Computed values

compound; symmetry; system; method; remark; result
bare Ru(0001); -; "tricarbonyl(1,3-cyclohexadiene)ruthenium adsorbed on a full inhibitor layer of 3-hexyne (bound by hexyne → C6H9* + ½ H2; 3.2 per nm²), less one molecule per cell,, 1.57 nm² cell, gas at 10 Pa"; transition-state theory on rev-vdW-DF2//r2SCAN+rVV10; "not checked against measurements; it binds more strongly between the inhibitors; with estimated vibrations"; log10 of the equilibrium site occupancy (fraction of sites) by the intact molecule at 250 °C, neglecting reactions -10.3
(-111)-oriented monoclinic HfO2 after surface hydroxylation (2.3 × 10¹⁴ terminal and 2.3 × 10¹⁴ bridging OH groups/cm²); -; "Ti atom (in C9H21O3Ti; bonded to 3 O, and to 2 O of the surface) of the adsorbed product of the step O-H* + Ti(OiPr)4 → O-Ti(OiPr)3* + iPrOH, coverage 0.76 per nm²"; HSE06 ΔSCF on r2SCAN+rVV10 geometries; "not checked against measurements; the product may have lower forms; less sure for a transition metal in a compound"; core-level Ti 2p3/2 binding-energy shift (relative to Ti bonded to 4 O in gaseous Ti(OiPr)4) 0.17 eV
gaseous SiMe2Br2⁻; -; doublet, anion of: dibromodimethylsilane; ωB97X-D3(BJ); -; E_ZPE 2.053 eV
surface-fluorinated α-Al2O3(0001), 10.2 F nm⁻²; -; reaction Al(hfac)3* → Al vacancy + Al(hfac)3(g) at a top Al atom (originally bonded to 3 F and 3 O), in a rebuilt form of the surface, 1.37 nm² cell; r2SCAN+rVV10; "not checked against measurements; a state may be metastable; crowded by its periodic images; the starting site has a lower form; the surface has many rebuilt forms, and lower ones may exist"; etch product desorption energy 3.66 eV
a-LaAlO3; -; reaction La-O + NH3 → La-NH2 + H-O of one molecule with one La-O bond, lowest found in a search over such bonds; rev-vdW-DF2 on r2SCAN+rVV10 geometries; "the same calculation in r2SCAN+rVV10 missed its lab check on reaction energies; a learned potential made the glass; the search is unsure in glasses with a metal; the attacked bond doesn't fully break"; Δ_rE relative to the infinitely separated molecule and glass, negative if exoergic -0.53 eV
4H-SiC; P63mc; O on C's site next to O on C's site, 4H polytype, charge 0, on the C site with 4 Si at 1.88 to 1.90 Å, atom: Si with 1 O at 1.67 Å, 2 C at 1.87 to 1.89 Å and 1 Si at 2.33 Å, 1.6 Å from the defect; PBEsol ΔSCF on r2SCAN geometries; "such values missed their lab check; the frozen core may make Si's shifts 10 to 20% too large"; "Si 2p binding energy shift with respect to the corresponding site in the pristine bulk -0.35 eV; Si 2p core-level shift with respect to the site-averaged pristine bulk value -0.37 eV"
amorphous indium-gallium oxide (3:1 In:Ga); -; "Ga atom (bonded to 4 O; 3.39 Å from the defect) at an O vacancy holding one H (charge -1; as H on metal; the missing O was bonded to 2 In and 1 Ga; nearest metals In at 2.0 Å, In at 2.0 Å, In at 3.4 Å, In at 3.4 Å and In at 3.5 Å)"; DFT-r2SCAN; "such values missed their lab check; a learned potential made the glass; metals trap two of the electrons, and in HSE06 such forms are almost never as stable as charge +1; the sign means little, as η is near 1"; "gallium-71 quadrupolar coupling C_Q -9.6 MHz; EFG asymmetry parameter η 0.96"
quartz (silicon(IV) oxide); P3221, trigonal; complex formed by silicon-site tin and silicon-site boron, charge 0, spin 1/2, about C1 symmetry; DD-PBE0 on HSE06 geometries; -; "summed spin population Σρ(B) -0.02 electrons; summed spin population Σρ(O) 1.02 electrons; summed spin population Σρ(Si) 0.00 electrons; summed spin population Σρ(Sn) 0.00 electrons"
amorphous InGaZnO4; -; O atom (bonded to 1 Ga and 2 Zn at 1.83 to 1.96 Å), defect-free, quenched sample 2; DFT-r2SCAN; "such values missed their lab check; a learned potential made the glass"; "¹⁷O quadrupole coupling constant (C_Q) 5.11 MHz; EFG asymmetry parameter η 0.51"
vacancy on an outer site of N in free-standing monolayer WSi2N4; -; -; dielectric-dependent range-separated hybrid r2SCAN; such values missed their lab check; "(+/0) thermodynamic transition level above the valence band edge 0.60 eV; donor ionization energy (+/0) 2.66 eV; absolute (+1/0) transition level (vacuum level = 0) -5.20 eV; acceptor ionization energy (0/-) 1.72 eV; (0/-) thermodynamic transition level below the conduction band edge 1.54 eV; absolute (0/-1) transition level (vacuum level = 0) -4.07 eV"
SiH3OCH(CH3)2_ad → SiH2OCH(CH3)2_ad + H_ad on TiSi2(021) (C49 phase, Si termination, axes b > c > a); -; -; r2SCAN+rVV10//rev-vdW-DF2; not checked against measurements; energy change of the surface reaction, each species adsorbed on its own -1.13 eV
MgCp2 adsorbed on Ge(100)-(2×1), with one Cl on each dimer atom; -; coverage 0.78 per nm², reacted: MgC10H10Cl (with Cl from the surface, on Cl and Ge), 4 Mg-C bonds opened; RPBE-D3//r2SCAN+rVV10; "not checked against measurements; other products may be lower"; reactive adsorption energy from the gas (negative if exothermic) -0.75 eV
monoclinic zirconium(IV) oxide; P21/c, monoclinic; zirconium-site rhenium, net spin 0 μB at charge -3 and 1 μB at charge -4, in a metastable form at charge -3; DFT-r2SCAN; "one charge is never the lowest (negative U); a lower electronic state was found; such barriers missed their lab check, and real ones can be far lower"; "classical thermal barrier for electron capture from the 1D configuration-coordinate model, starting charge state -3 0.00 eV; E_b (Marcus), electron capture, q = -3 0.00 eV"
AlN; P63mc; ordered alloy with Sc on 1 of 2 Al sites, wurtzite structure, neutral AlScN2 cell of symmetry P3m1, Sc fills whole (0001) planes, in tension along [0001], other stresses relaxed; RPBE; "not checked against measurements; earlier instabilities weren't tested"; "theoretical tensile strength, taken at the first true-stress peak 25.1 GPa; engineering tensile strain at peak stress 17.5 %; change in ideal tensile strength relative to the pure host -29.3 %"
elemental silicon; -; substitutional manganese, charge -1, spin 2, about Cs symmetry, nucleus: Mn with 4 Si at 2.43 to 2.47 Å, part of the defect and with the most spin; PBEsol on HSE06 geometries; "not checked against measurements; may be spin-contaminated"; nuclear quadrupole coupling constant of ⁵⁵Mn 52.6 MHz
amorphous Ga2O3; -; "Ga atom (bonded to 4 O; 3.99 Å from the defect) at interstitial H (charge +1; as a hydroxyl; nearest metals Ga at 2.3 Å, Ga at 2.4 Å, Ga at 2.4 Å, Ga at 2.8 Å and Ga at 3.0 Å)"; HSE06 on r2SCAN geometries; "such values missed their lab check; a learned potential made the glass"; gallium-71 quadrupolar coupling C_Q -17.6 MHz
free-standing brookite TiO2(001) slab with 6 cation layers; -; indexed on a 9.2 × 5.4 × 5.1 Å cell, with 7 H2O taken up on each face per 50 Å² cell; one-shot HSE06 on r2SCAN+rVV10 orbitals and geometries; "not checked against measurements; some molecules are loosely bound and turn easily; sensitive to the arrangement of H; one-shot gaps come out too wide in this compound; the k-mesh can miss a band edge"; electron affinity (EA) based on the bulk conduction band edge, averaged over the top and bottom surfaces 3.30 eV
clean TiN(100) slab; -; "C atom (bonded to H, 2 C and Co; one of 2 alike) of intact adsorbed CoCp(CO)2, coverage 0.86 per nm²"; r2SCAN ΔSCF on r2SCAN+rVV10 geometries; "not checked against measurements; partly dissociated, with a bond stretched by over 18%"; "core-level C 1s binding-energy shift (relative to C bonded to H, 2 C and Co in gaseous CoCp(CO)2, after adding the adsorbate-free surface's work function) -3.76 eV; initial-state part of the C 1s shift (relative to C bonded to H, 2 C and Co in gaseous CoCp(CO)2, after adding the adsorbate-free surface's work function) -1.62 eV; final-state (screening) part of the C 1s shift (relative to C bonded to H, 2 C and Co in gaseous CoCp(CO)2, after adding the adsorbate-free surface's work function) -2.14 eV"
amorphous indium gallium zinc oxide with an atomic ratio of In:Ga:Zn = 10:1:1; -; "O atom (bonded to 2 In and 2 Zn; 3.14 Å from the defect) at an O vacancy holding two H (charge 0; as two H on metals; the missing O was bonded to 2 In, 1 Ga and 1 Zn; nearest metals Ga at 2.2 Å, Zn at 2.2 Å, In at 2.2 Å, In at 2.3 Å and In at 3.6 Å)"; DFT-r2SCAN; "such values missed their lab check; a learned potential made the glass"; "¹⁷O quadrupole coupling constant (C_Q) 2.92 MHz; EFG asymmetry parameter η 0.46"
formation of HfN* and H* from adsorbed Hf(NH) on (100)-oriented HfN with Hf/N surface termination; -; -; optB88-vdW//rev-vdW-DF2; "the same calculation in rev-vdW-DF2 missed its lab check; the program warned about an electronic state; the barrier may be too low, as DFT didn't follow the whole path"; energy barrier for the surface reaction from the adsorbed initial state 0.95 eV
the reaction Al(N(CH3)2)Cl2* → Al(N(CH3)2)Cl* + Cl* on Al-terminated Al3Ta(110); -; -; r2SCAN+rVV10//rev-vdW-DF2; "the same calculation in rev-vdW-DF2 missed its lab check; the top lies below the separated reactants or products"; "energy barrier for the surface reaction from the adsorbed initial state 0.53 eV; energy of the activated complex relative to the reactant in the gas phase -2.38 eV"
gas-phase ion-pair formation e⁻ + AsEt2 → AsEt⁻ + C2H5⁺ + e⁻; -; -; CCSD(T)//ωB97X-D3(BJ); not checked against measurements; thermochemical threshold E_th(0 K) 9.68 eV
gas-phase reaction Mg(acnac)2 → Mg(acnac) + acnac; -; acnac: 4-methylamino-3-penten-2-onato; a collision-limit estimate on PBE0-D3(BJ); not checked against measurements; "upper-bound log10 k(p→∞) at 200 °C, with k in s⁻¹ -31.5; upper-bound log10 k(p→∞) at 300 °C, with k in s⁻¹ -22.4; upper-bound log10 k(p→∞) at 400 °C, with k in s⁻¹ -16.0"
amorphous indium-gallium oxide (1:5 In:Ga); -; "In atom (neighbours O at 2.07, 2.12, 2.13, 2.14, 2.26 and 2.64 Å; nearest metal Ga at 3.03 Å; 2.43 Å from the defect) at interstitial H (charge +1; as a hydroxyl; nearest metals In at 2.4 Å, Ga at 2.5 Å, In at 2.6 Å, Ga at 3.0 Å and Ga at 3.4 Å)"; DFT-r2SCAN; "not checked against measurements; a learned potential made the glass; without the cell's charged background, about 0.2 eV higher per unit of positive charge; with the core hole its sign may differ"; "initial-state contribution to the In 1s binding energy shift from the average over In atoms in the defect-free film 0.04 eV; change in the atom's initial-state In 1s binding energy on introducing the defect 0.31 eV"